Computed values

With HSE06, we obtain for AgGa3N20O56 (P1) a calculated band-gap energy of 1.64 eV.